{"formula": "gaseous Nb(OEt)4", "case": "name: tetraethoxoniobium", "xc": "G0W0@ωB97X-D3(BJ)//ωB97X-D3(BJ)", "remark": "not checked against measurements", "binding energy of occupied level 19 counted down from the HOMO, degenerate levels counted once [eV]": 20.1, "binding energy of occupied level 20 counted down from the HOMO, degenerate levels counted once [eV]": 23.8, "binding energy of occupied level 21 counted down from the HOMO, degenerate levels counted once [eV]": 29.7}
{"formula": "H/Si0.5Ge0.5(100)-(2×1) (1 H per dimer atom) + HCl (3.3 nm⁻²)", "case": "recoil ejection of H from the surface, H atom 2.10 Å below the topmost atom, with 1 H-Ge bond to the surface, 3.337 eV recoil along the outward surface normal, 1.22 nm² cell, 0 K, single trajectory", "xc": "r²SCAN molecular dynamics", "rise in potential energy 2.26 fs into the simulation [eV]": 1.03, "rise in potential energy 5.26 fs into the simulation [eV]": 2.31, "rise in potential energy 9.77 fs into the simulation [eV]": 2.83, "rise in potential energy 16.15 fs into the simulation [eV]": 3.05, "rise in potential energy 24.37 fs into the simulation [eV]": 3.13}
{"formula": "HZO", "sg": "Pc", "case": "complex formed by a scandium dopant on a hafnium site and a fluorine dopant on an oxygen site, polar orthorhombic phase, Hf and Zr in alternate (001) planes, charge +1, spin 1/2, on the O site with 2 Hf and 1 Zr at a mean 2.11 Å, about C1 symmetry, nucleus: O with 2 Zr at 2.16 to 2.27 Å and 1 Sc at 2.25 Å, with the most spin", "xc": "HSE06 hybrid DFT", "remark": "a lower, rearranged state exists", "¹⁷O A_iso [MHz]": -46.7, "axial component of the ¹⁷O hyperfine tensor, (A∥ − A_iso)/2 [MHz]": -122, "¹⁷O quadrupole coupling constant [MHz]": -13.8, "η_EFG": 0.05, "net spin within the atom's Voronoi cell [electrons]": 0.811, "net s-electron spin within the atom's projector augmented-wave sphere [electrons]": 0.012}
{"formula": "clean Al(111) surface", "case": "band of the bend of CH bonded to two C (the 6th highest in wavenumber of 6 such; 2 modes per cell) at the reacting site after the step RuCp2 → Ru(C5H5)* + C5H5*, simulation cell of 1.1 nm²", "xc": "r²SCAN+rVV10", "remark": "such values missed their lab check in r2SCAN+rVV10; the product may have lower forms", "lowest harmonic frequency in the band [cm-1]": 749, "ν̃_harm of the band's highest-wavenumber component [cm-1]": 766}
{"formula": "4H-silicon carbide", "case": "complex formed by a boron dopant on a carbon site and an arsenic dopant on a silicon site, charge-state-specific ground-state geometry", "xc": "DD-r²SCAN", "remark": "not checked against measurements", "relaxation volume for q = +1, EF at the VBM [Å^3]": 6.5, "relaxation volume for q = +1, EF at the CBM [Å^3]": 6.9, "rate of change of the formation energy with equibiaxial tensile strain in (001), charge +1, Fermi level at the top of the valence band [meV/%]": -171, "rate of change of the formation energy with uniaxial-stress tensile strain along [100], q = +1, Fermi energy at the valence band edge, lowest value over orientations [meV/%]": -97, "strain coefficient of the formation energy (tension positive) for uniaxial loading along [100] with free lateral relaxation, most positive over orientations, charge +1, Fermi level at EV [meV/%]": -11}
{"formula": "tantalum diboride", "sg": "P6/mmm", "case": "platinum dopant on a boron site", "xc": "r2SCAN meta-GGA", "net Bader charge of platinum [e]": -1.76, "atomic magnetic moment of platinum [Bohr magnetons]": 0, "relaxation volume [Å^3]": 16.8, "shortest platinum-boron distance [Å]": 2.01}
{"formula": "amorphous oxide with a metal composition of In:Ga:Zn = 1:1:4", "case": "Zn atom (bonded to 4 O; 4.00 Å from the defect) at interstitial H (charge -1; as H on metal; nearest metals Zn at 1.6 Å, Zn at 1.7 Å, In at 2.9 Å, In at 2.9 Å and Zn at 3.0 Å)", "xc": "r2SCAN meta-GGA", "remark": "such values missed their lab check; a learned potential made the glass; usually not the lowest form at this charge", "⁶⁷Zn C_Q [MHz]": 43.3, "quadrupolar asymmetry": 0.21}
{"formula": "Nb-doped MgZnO2 (Pmc2₁), 6.25% Nb_Zn, 1.3×10²¹ cm⁻³", "case": "ordered alloy, neutral dopants in a periodic supercell, undoped r2SCAN lattice parameters, without SOC", "xc": "r2SCAN meta-GGA", "remark": "the same calculation in HSE06 missed its lab check", "electron optical effective mass along a from the rigid bands of the pristine host at equal carrier density [m_0]": 0.496, "b-axis optical mass m*_opt (undoped host, rigid bands, same electron concentration) [m_0]": 0.516, "electron optical mass parallel to c for the rigid-band host at equal carrier concentration [m_0]": 0.505}
{"formula": "Sn–O bond cleavage by F⁻ in the tin silicate cluster model Sn(OH)3-OSi(OH)3 in aqueous solution", "case": "3 added explicit waters, c(etchant) = 1 mol/L, via initial addition of the new group to the metal", "xc": "LC-ωPBE-D3(BJ)/SMD//B3LYP-D4", "remark": "this method missed its lab check; includes the metal's uptake of water; the metal may hold too few waters; forms with a further bridge, which can be much lower, were left out", "reactant-complex free energy at 25 °C, referenced to the free reactants [kJ mol⁻¹]": -48.2, "Gibbs free energy change from the isolated reactants to the second transition state (involving 2 H transfers) at 25 °C [kJ mol⁻¹]": -30.5}
{"formula": "gas-phase ion-pair formation e⁻ + NbCl4(NHtBu) → NbCl3(NHtBu)⁺ + Cl⁻ + e⁻", "xc": "r²SCAN-D4//ωB97X-D3(BJ)", "remark": "not checked against measurements", "0 K thermochemical limit for the reaction [eV]": 6.40}
{"formula": "wurtzite Al0.67Sc0.33N(0001) thin-film capacitor with its top and bottom Pt(111) electrodes shorted together", "case": "8 cation planes thick, ordered alloy with zigzag chains of the rarer cation, fcc Pt strained to fit the film, abrupt single-domain model, with W in place of the metal of the electrode's first plane at its top interface, polarized toward the top interface, at the interface that the polarization points away from", "xc": "r²SCAN+rVV10", "remark": "not checked against measurements; an electrode reconstructed", "number of contacts from film Al to electrode Pt, normalized by interface area [per nm²]": 21.7, "shortest distance from a film aluminum atom to an electrode platinum atom [Å]": 3.01, "average Al(film)–Pt(electrode) contact distance [Å]": 3.04}
{"formula": "dissociation step *CHCHCCHC → *CHCCHC + *CH on the (100) facet of Rh", "xc": "harmonic transition-state theory on RPBE//rev-vdW-DF2", "decadic logarithm of the forward rate coefficient in s⁻¹ at 200 °C": 3.3, "decadic logarithm of the forward rate coefficient in s⁻¹ at 300 °C": 5.1, "decadic logarithm of the forward rate coefficient in s⁻¹ at 400 °C": 6.3, "300 °C reverse rate constant per site at unit coverages, log10(k/s⁻¹)": -1.1}
{"formula": "cubic scandium oxide", "sg": "Ia-3", "case": "complex formed by hydrogen in an interstitial position and a nitrogen dopant on an oxygen site, charge-state-specific ground-state geometry", "xc": "DD-r²SCAN", "remark": "the pair may not be bound; not checked against measurements", "(−2/0) thermodynamic transition level above the valence band edge [eV]": 5.23, "∂(ε(0/-2) − E_VBM)/∂P [meV/GPa]": 13, "pressure coefficient of the depth of the (0/-2) charge transition level below the conduction band edge [meV/GPa]": -5}
{"formula": "A-lanthanum oxide", "case": "silicon dopant on a lanthanum site, spin state with total moment 1 μB for defect charge 0 and 0 μB for defect charge -1, metastable form of the defect at charge -1", "xc": "HSE06 hybrid DFT", "remark": "one charge is never the lowest (negative U); depends on the cell's size; such energies were too low in their lab check", "vertical photoionization energy for electron emission from charge state -1 [eV]": 1.13}
{"formula": "a-HfO2 on a-InGaZn4O7", "case": "O atom (bonded to 3 Zn at 1.91 to 2.21 Å and 1 In at 2.17 Å; 3.7 Å from the defect's centre; 2.8 Å into the amorphous InGaZn4O7 from the interface) at an O vacancy with added 2 H (charge +2; 1.4 Å into the amorphous InGaZn4O7 from the interface) in a stack", "xc": "PBEsol ΔSCF on HSE06 geometries", "remark": "atoms' shifts narrowly missed their lab check; one small model of the interface; includes a wider rearrangement of the stack; atoms move off their sites", "O 1s core-level shift relative to the same atom in the defect-free structure [eV]": 0.20, "initial-state O 1s binding energy shift relative to the same atom in the defect-free structure [eV]": 0.22, "final-state (screening) contribution to the O 1s binding energy shift relative to the same atom in the defect-free structure [eV]": -0.02}
{"formula": "wurtzite aluminum nitride", "sg": "P6_3mc", "case": "complex formed by an yttrium dopant on an aluminum site and a boron dopant on an aluminum site, charge +1, spin 1/2, about Cs symmetry, nucleus: B with 3 N at 1.46 to 1.53 Å, part of the defect, 2.82 Å from the atom with the most spin", "xc": "HSE06 hybrid DFT", "remark": "in a test radical the isotropic part was over 25% off the all-electron value", "isotropic hyperfine parameter a for ¹¹B [MHz]": 1.10, "b(¹¹B) (A∥ = a + 2b) [MHz]": 0.64}
{"formula": "TS of Sc-N bond scission in Sc(OH)2(H2O)-NHSc(OH)2(H2O) (ScN cluster model) via acid hydrolysis by H3O⁺ in aqueous solution", "case": "3 further explicit waters, etchant at 1 mol/L, hydrolysis; at this point: Sc-N breaks and 2 H transfers", "xc": "ωB97M-V/SMD//B3LYP-D4", "Wiberg bond order between the central Sc and the leaving N": 0.13, "charge of the central Sc in Knizia's intrinsic atomic orbital scheme [e]": 1.37, "charge of the departing N atom in the intrinsic atomic orbital basis [e]": -1.01}
{"formula": "Ga-Zn-O in the amorphous phase (Ga:Zn at. ratio 1:2)", "case": "Zn atom (bonded to 4 O; 3.81 Å from the defect) at an O vacancy holding two H (charge 0; as two H on metals; the missing O was bonded to 2 Ga and 1 Zn; nearest metals Zn at 1.7 Å, Ga at 2.3 Å, Ga at 2.3 Å, Zn at 3.4 Å and Ga at 3.4 Å)", "xc": "HSE06 on r²SCAN geometries", "remark": "such values missed their lab check; a learned potential made the glass", "⁶⁷Zn C_Q [MHz]": 19.6}
{"formula": "sixfold-coordinated site on GaF3(01-12)", "case": "reaction Ga* + 3 F* + 3 HBr(g) → Ga vacancy + GaBr3(g) + 3 HF(g) at a top Ga atom (originally bonded to 6 F), cell area 2.01 nm²", "xc": "ωB97M-V//r²SCAN+rVV10", "remark": "r2SCAN+rVV10 missed its lab check on which materials etch", "overall reaction energy, normalized per atom removed [eV]": 2.80}
{"formula": "m-hafnium oxide", "case": "complex formed by copper in an interstitial position and an indium dopant on a hafnium site, charge +1, spin 1/2, about C1 symmetry, nucleus: Hf with 7 O at 2.05 to 2.22 Å and 1 Cu at 2.58 Å, 2.58 Å from the atom with the most spin", "xc": "HSE06 hybrid DFT", "remark": "hardly checked against measurements for such a metal; the isotropic part lacks core polarization", "smallest-magnitude principal value of the ¹⁷⁷Hf hyperfine tensor [MHz]": -4.71, "¹⁷⁷Hf A-tensor eigenvalue of intermediate magnitude [MHz]": -5.06, "¹⁷⁷Hf HFC principal value Aii (greatest in magnitude) [MHz]": -5.76}
{"formula": "Ga-Zn-O in the amorphous phase (Ga:Zn at. ratio 2:1)", "case": "Zn atom (neighbours O at 1.94, 1.97, 1.97 and 2.34 Å; nearest metal Ga at 2.98 Å; 3.84 Å from the defect) at an O vacancy (charge +1; the missing O was bonded to 2 Ga and 1 Zn; nearest metals Ga at 1.7 Å, Zn at 2.3 Å, Ga at 3.1 Å, Ga at 3.3 Å and Ga at 3.4 Å)", "xc": "LAK on r²SCAN geometries", "remark": "a learned potential made the glass; it may ionize in a larger cell; this form is never the stable one in HSE06", "s-channel spin population in the atom's projector augmented-wave sphere [electrons]": 0.005, "np↑ − np↓ within the atomic PAW sphere [electrons]": 0.002, "d spin density integrated over the atom's PAW sphere [electrons]": 0.002}
{"formula": "α-germanium", "case": "complex formed by substitutional carbon and substitutional arsenic, net spin moment: 0 μB for charge +1, 1 μB for charge 0", "xc": "HISS + one-dimensional multiphonon theory with HSE06 coupling", "remark": "a lower electronic state was found; the pair isn't bound at some charges; one vibration describes it poorly; other routes probably dominate; such values missed their lab check badly, and real capture can be far faster", "hole capture cross section by direct multiphonon emission at room temperature for the defect in charge state 0 [cm²]": 1.1e-20}
{"formula": "clean Mo(211) surface", "case": "recoil ejection of Mo from the surface, Mo kicked along the outward surface normal with 9.333 eV, bonded by 12 Mo-Mo bonds, 1.05 Å beneath the topmost atom, 0.97 nm² supercell, T = 0 K, single trajectory", "xc": "r²SCAN molecular dynamics", "sphere-integrated magnetic moment on the Mo after 107.24 fs [Bohr magnetons]": 4.13, "sphere-integrated magnetic moment on the Mo after 132.96 fs [Bohr magnetons]": 4.34, "sphere-integrated magnetic moment on the Mo after 164.48 fs [Bohr magnetons]": 4.45, "sphere-integrated magnetic moment on the Mo after 200.41 fs [Bohr magnetons]": 4.51, "sphere-integrated magnetic moment on the Mo after 242.41 fs [Bohr magnetons]": 4.55}
{"formula": "bare, unpassivated (110) NiAl", "case": "surface Al atom (bonded to 6 Ni and 2 Al, and to O of the adsorbate; 0.2 Å above the adsorbate-free surface's top heavy atom) beside intact adsorbed WOCl4, adsorption density 1.08 nm⁻²", "xc": "PBEsol ΔSCF on r²SCAN+rVV10 geometries", "remark": "its lab check passed, but had no case like this; partly dissociated, with a bond stretched by over 18%", "Al 2p3/2 BE shift from the substrate signal [eV]": 0.43}
{"formula": "Si(100)-(2×1):F with F–Si–Si–F dimers", "case": "C atom (in C2H5; bonded to 2 H and C, and to Si of the surface) of reacted AlEt3 (split into C4H10AlF (with F from the slab, on F) and C2H5 (on Si)), adsorption density 0.85 nm⁻²", "xc": "HSE06 ΔSCF on r²SCAN+rVV10 geometries", "remark": "not checked against measurements; other products may be lower", "C 1s core-level shift vs. C bonded to 2 H, C and Al in gas-phase Al(C2H5)3 [eV]": 0.59}
{"formula": "ZnO:Tl (P63mc, [Tl] = 1.2×10²¹ cm⁻³, 2.78% of Zn sites)", "case": "neutral dopants in a periodic supercell, undoped r2SCAN lattice parameters, without SOC", "xc": "HSE06 on r²SCAN geometries", "remark": "not checked against measurements; its carriers are neither clearly free nor bound", "theoretical mean energy of the majority-spin Tl s level in the gap above the valence band edge [eV]": 2.22, "theoretical lower band edge of the majority-spin Tl s defect band within the gap, above EV [eV]": 2.22, "theoretical upper band edge of the in-gap Tl s level (majority spin) above the VB edge [eV]": 2.22, "fractional occupation of the majority-spin Tl s level within the gap [%]": 100, "share on Tl of the majority-spin Tl s level in the gap [%]": 35}
{"formula": "hexagonal SiC (4H, P6₃mc) containing 7.6×10²⁰ Be atoms/cm³ in place of 1.56% of the Si atoms", "case": "neutral dopants periodically arranged on hexagonal sites (4 C neighbors, symmetry 3m), undoped lattice constants from r2SCAN, SOC omitted", "xc": "r2SCAN meta-GGA", "remark": "not checked against measurements; another form is close in energy, and other methods may prefer it; its carriers are neither clearly free nor bound; the valence band edge is ill-defined", "theoretical mean in-gap impurity-band position ⟨EIB⟩ − E_VBM (minority spin) [eV]": 0.24, "theoretical E_min − EV for the minority-spin impurity band in the band gap [eV]": 0.16, "theoretical energy above Ev of the top of the minority-spin impurity band in the band gap [eV]": 0.34, "occupied fraction of the minority-spin impurity band in the gap [%]": 0.0, "in-gap IB weight on Be (minority spin, ↓) [%]": 7, "proportion of the impurity-induced minority-spin gap states on the beryllium atom's nearest neighbours [%]": 34}
{"formula": "gaseous Sn(SH)", "case": "name: (sulfanyl)tin", "xc": "G0W0@ωB97X-D3(BJ)//ωB97X-D3(BJ)", "remark": "not checked against measurements", "binding energy of occupied level 7 counted down from the HOMO, degenerate levels counted once [eV]": 15.1, "binding energy of occupied level 8 counted down from the HOMO, degenerate levels counted once [eV]": 22.1}
{"formula": "first intermediate in the aqueous cleavage of the Si-Si bond of Si(SiH3)(OH)2-SiH3 (a cluster model of silicon) by HF", "case": "6 further explicit waters, etchant at 1 mol/L, associative path; at this point: adduct", "xc": "ωB97M-V/SMD//B3LYP-D4", "Si-Si WBO (bond to leaving group)": 0.91, "charge of the central Si in Knizia's intrinsic atomic orbital scheme [e]": 1.12, "charge of the departing Si atom in the intrinsic atomic orbital basis [e]": 0.30, "WBI(Si–F, new bond)": 0.41}
{"formula": "initially bare CoSi2(111), ending in a Si-Co-Si trilayer, after adsorbing 12.8 N per nm²", "case": "1.10 nm² cell", "xc": "r²SCAN+rVV10", "remark": "a rebuilt layer, which a real surface needn't reach; from a provisional projection", "mean pre-modification ICOHP of the unbroken back bonds to Co for a lifted surface Si atom that binds 2 added N [eV]": -1.73, "average ICOHP of the intact Si–Co back bonds after modification for a lifted surface Si atom bonded to 2 added N [eV]": -3.41}
{"formula": "(1-102)-oriented α-phase Al2O3 (initially adsorbate-free) with 2 F substituted per O removed, at 0.8 O removed per nm²", "case": "reaction O(surface) + 2 HF(g) → 2 F(surface) + H2O(g), cell area 1.22 nm²", "xc": "RPBE//r²SCAN+rVV10", "remark": "not checked against measurements", "mean differential reaction energy over the range from zero to this coverage [eV]": -1.80}
{"formula": "amorphous oxide with a metal composition of In:Ga:Zn = 2:3:1", "case": "O atom (bonded to 1 In, 1 Ga and 1 Zn at 1.84 to 2.06 Å), sample 8, generated by quenching, no defect introduced", "xc": "r2SCAN meta-GGA", "remark": "such values missed their lab check; a learned potential made the glass", "¹⁷O quadrupole coupling constant (C_Q) [MHz]": 5.63, "quadrupolar asymmetry": 0.50}